With DFT (r2SCAN), we obtain for an arsenic-on-gallium antisite neighboring the hydrogen interstitial (As_Ga–H_i) in cubic GaAs (charge -1, C3v symmetry, local vibrational mode: the highest of 2, mainly a stretch of As-H) a 1D anharmonic fundamental frequency along this mode of 1773 1/cm, an anharmonic v = 0 → 2 transition wavenumber of 3455 1/cm, an anharmonic v = 0 → 1 transition wavenumber on deuteration (H → D) of 1280 1/cm, an anharmonic isotopic frequency ratio ν_H/νD of 1.385 and a relative anharmonic shift from the harmonic wavenumber of -5.2 %.